PET-OMat-S (machine-learned potential) predicts that Ca2AuCu3 (space group Cm) has a Voigt–Reuss–Hill shear modulus of 24.32 GPa, an E_VRH of 64.26 GPa, a Poisson's ratio (Voigt–Reuss–Hill average) of 0.321, a longitudinal sound velocity v_l (polycrystalline) of 3.740 km s⁻¹, a transverse elastic wave velocity in the polycrystal of 1.919 km s⁻¹ and a θ_D from the mean sound velocity of 237.3 K. PET-OMAD-S (machine-learned potential) gives In3Y2SbTe6 (space group Cm) a Voigt–Reuss–Hill shear modulus of 16.78 GPa, an E_VRH of 41.90 GPa, a max. Γ phonon freq. (computed cell) of 168.2 cm^-1, an energy of mixing ΔE_mix (reference states: InYTe2 and InSbTe2, both in space group R3m) of 13.63 meV atom⁻¹, a Poisson's ratio (Voigt–Reuss–Hill average) of 0.249 and a longitudinal sound velocity v_l (polycrystalline) of 2.892 km s⁻¹.